crystal  symmetry  theory  remark  bulk modulus B0 [GPa]  measured
cubic Ni2Al3In  No. 224  MACE-MPA-0 (machine-learned potential)  -  93  -
stannite-type Cu2CdGeTe4  -  GGA-PBEsol  -  53  -
tetragonal AlPO4  No. 82  r²SCAN  -  24  AlPO4 (berlinite, P3121): bulk modulus 29.3 GPa (single crystal, 298 K, adiabatic)
tetragonal Hf4RhIn  No. 123  GGA-PBEsol  -  131  -
monoclinic Cs2Ga2As2O  No. 12  PBE0  -  29  -
Ti2NiAu  P4mm  GGA-PBEsol  -  162  -
monoclinic Cu2CrInO4  No. 12  PET-OMat-S (machine-learned potential)  not the ground state  133  -
rhombohedral In2Ga2AlN5  No. 160  PET-MAD-S 1.6 (machine-learned potential)  -  168  -
trigonal Pb2SnS2Te  No. 156  GGA-PBEsol  -  55  -
V5TaIr2  P-4m2  GGA-PBEsol  -  257  -
cubic Pt6AuBi  No. 225  GGA-PBEsol  -  224  -
InAl2PAs2  Immm  PET-OMat-S (machine-learned potential)  -  75  -
tetragonal Cd2GeSiP4  No. 82  GGA-PBEsol  -  78  -
orthorhombic ReCrB2  No. 38  HISS  -  375  -
rhombohedral Ag3Sn4  No. 166  GGA-PBEsol  -  71  -
beta-CuPd  -  GGA-PBEsol  -  188  -